Computed values

Compound, Symmetry, Case, Method, Result, measured
delafossite CuAlO2, R-3m, temperature: 300, Boltzmann equation in r2SCAN, mean lattice thermal conductivity in r2SCAN at 300 K 61.3 W/(m K), "thermal conductivity = 3.5 W/(m K) (delafossite, 298 K, bulk material)"
monoclinic O8PSm2V, Pc, temperature: 300, Boltzmann equation in r2SCAN, "mean lattice thermal conductivity in r2SCAN at 300 K 2.17 W/(m K); lattice thermal conductivity in its worst direction at 300 K by the Boltzmann equation in r2SCAN 2.04 W/(m K); ratio of the best direction's lattice thermal conductivity to the worst's at 300 K by the Boltzmann equation in r2SCAN 1.18; mean width of the phonons, as a share of their frequency, in r2SCAN at 300 K 2.6 %; share of the lattice thermal conductivity that is tunnelling between modes at 300 K by the Boltzmann equation in r2SCAN 18 %", -